First-principles data

crystal, system, method, remark, apparent barrier (transition state vs. separated reactants) [eV], energy barrier with respect to the adsorbed state [eV]
a-SiO2 (4.1 OH/nm²), "reaction O-[C4H12NSi]* + MoCp2H2 → O-MoH(C5H5)2* + [C4H12NSi]H (MoCp2H2 = bis(cyclopentadienyl)dihydridomolybdenum) at a full inhibitor layer of bis(dimethylamino)dimethylsilane (bound by SiMe2(NMe2)2 + H* → SiC4H12N* + C2H7N; 2.1 per nm²), 1.45 nm² cell", rev-vdW-DF2//r2SCAN+rVV10, "not checked against measurements; from a constrained structure, not a true saddle; one patch of a glass that a learned potential made; the slab has a lower form", 3.17, 3.94
Ru(0001) (clean surface), "reaction [C4H9S]* + Hf(NMe2)4 → NMe2* + [C4H9S]Hf(NMe2)3 (Hf(NMe2)4 = tetrakis(dimethylamido)hafnium) at a full inhibitor layer of butanethiol (bound by BuSH → C4H9S* + ½ H2; 5.7 per nm²), 1.57 nm² cell", optB88-vdW//r2SCAN+rVV10, "not checked against measurements; a surface atom is drawn up, over an unknown barrier; an inhibitor lifts off the surface, over an unknown barrier; from a constrained structure, not a true saddle", 4.42, 5.18